compound; system; functional; remark; result
gallium zinc oxide (amorphous, 1 Ga per 1 Zn); O atom (bonded to 1 Ga and 3 Zn at 1.90 to 2.12 Å), defect-free, quenched sample 8; LAK on r2SCAN geometries; "such values missed their lab check; a learned potential made the glass"; C_Q (e²qQ/h) of ¹⁷O -1.33 MHz
amorphous In-Ga-Zn oxide (In:Ga:Zn = 10:1:1); "O atom (bonded to 3 In and 1 Zn; 3.30 Å from the defect) at interstitial H (charge +1; as a hydroxyl; nearest metals Zn at 2.5 Å, In at 2.7 Å, In at 2.8 Å, In at 2.8 Å and In at 3.4 Å)"; LAK on r2SCAN geometries; "such values missed their lab check; a learned potential made the glass"; C_Q (e²qQ/h) of ¹⁷O 2.24 MHz
indium gallium oxide (amorphous, 2 In per 1 Ga); "O atom (bonded to 3 In and 1 Ga; 3.90 Å from the defect) at an O vacancy (charge +2; the missing O was bonded to 2 In and 1 Ga; nearest metals Ga at 2.0 Å, In at 2.2 Å, In at 2.6 Å, In at 3.0 Å and Ga at 3.4 Å)"; LAK on r2SCAN geometries; "such values missed their lab check; a learned potential made the glass"; C_Q (e²qQ/h) of ¹⁷O -2.29 MHz
amorphous 1:3:6 indium-gallium-zinc oxide; "O atom (bonded to 1 Ga and 2 Zn; 3.31 Å from the defect) at an O vacancy (charge +2; the missing O was bonded to 1 Ga and 3 Zn; nearest metals Zn at 2.0 Å, Zn at 2.0 Å, Ga at 2.2 Å, Zn at 2.8 Å and Ga at 3.0 Å)"; LAK on r2SCAN geometries; "such values missed their lab check; a learned potential made the glass; includes a lasting rearrangement of the glass; the sign means little, as η is near 1"; C_Q (e²qQ/h) of ¹⁷O -4.28 MHz
gallium zinc oxide (amorphous, 1 Ga per 5 Zn); "O atom (bonded to 2 Ga and 1 Zn; 2.99 Å from the defect) at interstitial H (charge -1; as a hydroxyl; nearest metals Zn at 2.5 Å, Zn at 2.5 Å, Zn at 3.3 Å, Zn at 3.4 Å and Zn at 3.6 Å)"; LAK on r2SCAN geometries; "such values missed their lab check; a learned potential made the glass; it may ionize in a larger cell; metals trap two of the electrons, and in HSE06 such forms are almost never as stable as charge +1"; C_Q (e²qQ/h) of ¹⁷O 5.27 MHz
amorphous In-Zn oxide (In:Zn = 5:1); O atom (bonded to 4 In at 2.18 to 2.31 Å), defect-free, quenched sample 6; LAK on r2SCAN geometries; "such values missed their lab check; a learned potential made the glass"; C_Q (e²qQ/h) of ¹⁷O 1.63 MHz
indium gallium oxide (amorphous, 3 In per 1 Ga); O atom (bonded to 1 In and 2 Ga at 1.93 to 2.04 Å), defect-free, quenched sample 5; LAK on r2SCAN geometries; "such values missed their lab check; a learned potential made the glass"; C_Q (e²qQ/h) of ¹⁷O 4.83 MHz
amorphous In-Ga-Zn oxide (In:Ga:Zn = 5:1:3); "O atom (bonded to 4 In; to 3 In and 1 Zn without the defect; 4.00 Å from the defect) at an O vacancy (charge +2; the missing O was bonded to 2 In and 2 Zn; nearest metals In at 2.1 Å, Zn at 2.4 Å, In at 2.6 Å, Zn at 2.8 Å and Zn at 2.8 Å)"; r²SCAN; "such values missed their lab check; a learned potential made the glass; includes a lasting rearrangement of the glass; the sign means little, as η is near 1"; "C_Q (e²qQ/h) of ¹⁷O 2.52 MHz; asymmetry parameter of the nuclear quadrupole interaction 0.98"
amorphous In-Ga oxide (In:Ga = 1:5); "O atom (bonded to 2 In and 1 Ga; to 1 In and 2 Ga without the defect; 3.45 Å from the defect) at an O vacancy (charge +2; the missing O was bonded to 3 Ga; nearest metals Ga at 1.8 Å, Ga at 1.9 Å, Ga at 3.3 Å, Ga at 3.5 Å and Ga at 3.6 Å)"; LAK on r2SCAN geometries; "such values missed their lab check; a learned potential made the glass; includes a lasting rearrangement of the glass"; C_Q (e²qQ/h) of ¹⁷O -3.32 MHz
amorphous In₂O₃; "O atom (bonded to 3 In; 3.17 Å from the defect) at interstitial H (charge -1; as a hydroxyl; nearest metals In at 2.6 Å, In at 2.7 Å, In at 2.7 Å, In at 2.9 Å and In at 2.9 Å)"; r²SCAN; "such values missed their lab check; a learned potential made the glass; metals trap two of the electrons, and in HSE06 such forms are almost never as stable as charge +1; includes a lasting rearrangement of the glass"; "C_Q (e²qQ/h) of ¹⁷O 4.23 MHz; asymmetry parameter of the nuclear quadrupole interaction 0.85"
amorphous 1:1:4 indium-gallium-zinc oxide; "O atom (bonded to 1 In, 1 Ga and 2 Zn; 3.25 Å from the defect) at an O vacancy holding one H (charge +1; as H on metal; the missing O was bonded to 1 In and 3 Zn; nearest metals Zn at 1.8 Å, Zn at 1.8 Å, Zn at 2.0 Å, In at 2.4 Å and Ga at 3.6 Å)"; LAK on r2SCAN geometries; "such values missed their lab check; a learned potential made the glass"; C_Q (e²qQ/h) of ¹⁷O 2.64 MHz
amorphous 1:1:2 indium-gallium-zinc oxide; "O atom (bonded to 1 In and 3 Zn; 3.57 Å from the defect) at an O vacancy with one H 2.4 Å away (charge -1; as H on metal; the missing O was bonded to 1 In, 1 Ga and 2 Zn; the metals nearest to the vacant site are Zn at 1.5 Å, Zn at 1.6 Å, In at 2.0 Å, Ga at 3.0 Å and Ga at 3.6 Å)"; LAK on r2SCAN geometries; "such values missed their lab check; a learned potential made the glass; it may ionize in a larger cell; metals trap two of the electrons, and in HSE06 such forms are almost never as stable as charge +1; includes a lasting rearrangement of the glass"; C_Q (e²qQ/h) of ¹⁷O -1.25 MHz